V5Al4 (space group I4/mmm), (110) face, t_film = 6.1 Å / PBEsol / surface energy 1.85 J/m^2
CsCdTlCl6 (space group P312), (11-20) surface, 6.8 Å film / r²SCAN+D3(BJ)-ATM / surface energy 0.18 J/m^2
MnFeAl2 (space group I-4m2), (100) face, t_film = 3.6 Å / HISS (remark: doubtful: it includes the strain energy of another functional's geometry) / surface energy 2.03 J/m^2
TaRh (space group Pmma), (001) face, t_film = 14.3 Å / PBEsol / surface energy 2.67 J/m^2
Cd5S3Te2 (space group Imm2), (100) surface, 6.5 Å film / LDA (remark: doubtful: it includes the strain energy of another functional's geometry) / surface energy 0.44 J/m^2
Sr3BiS4 (space group I4/mmm), (100) surface, 12.0 Å film / r²SCAN / surface energy 0.35 J/m^2
TaMo (space group C2/m), (100) face, t_film = 7.9 Å / HISS (remark: doubtful: it includes the strain energy of another functional's geometry) / surface energy 3.38 J/m^2
Mn3Pt2Ni5 (space group Pmmm), (110) face, t_film = 6.3 Å / LDA (remark: doubtful: it includes the strain energy of another functional's geometry) / surface energy 2.60 J/m^2
K2CuNbSe4 (space group Fddd), (100) face, t_film = 5.7 Å / HISS (remark: doubtful: it includes the strain energy of another functional's geometry) / surface energy 0.82 J/m^2
ordered Ga0.25Al0.75P0.75As0.25 (space group P3m1), (11-20) face, t_film = 7.8 Å / PBEsol / surface energy 0.81 J/m^2
Ba2AuN (space group R-3m), (11-20) face, t_film = 10.0 Å / PBEsol / surface energy 0.53 J/m^2
ZrPd2In (space group P4/mmm), (110) surface, 9.6 Å film / r²SCAN / surface energy 1.07 J/m^2